HSE06 hybrid DFT gives the (11-20) facet of Ga3InLa4 (space group R-3m) (film 8.0 angstroms in thickness) (remark: doubtful: it includes the strain energy of another functional's geometry) a surface energy of 0.96 J/m^2. HSE06 hybrid DFT predicts that TiZr3O8 (space group Cmmm) has an a-axis lattice constant of 6.755 Å, a b-axis lattice constant of 6.776 Å, a unit-cell parameter c of 6.352 Å, a mass per unit volume of 5.135 g cm⁻³, an average nearest-neighbor distance of 2.019 Å and a smallest interatomic separation of 1.972 Å. GGA-PBEsol predicts that copper on the iron site in Fe3ZrB2 (space group P6/mmm) (1 out of 18) has a substitutional energy of 0.83 eV. r2SCAN meta-GGA predicts that NbHf2Sb (space group P4/mmm) has an a-axis lattice constant of 3.636 Å and a unit-cell parameter c of 6.238 Å.